Calculated properties

| Compound | Space group | Functional | Result |
|---|---|---|---|
| Rb2CaCl2Br2 | I4/mmm | DFT (r2SCAN) | lowest zone-center optical phonon frequency (negative if imaginary) 39.67 cm^-1; average high-frequency dielectric constant 2.525; orientationally averaged refractive index in the long-wavelength limit 1.589; optical anisotropy Δn (n<sub>e</sub> − n<sub>o</sub>) 0.016 |
| ordered HfTe<sub>0.5</sub>Se<sub>2.5</sub> | Pm | BEEF-vdW | calculated band gap 0.00 eV |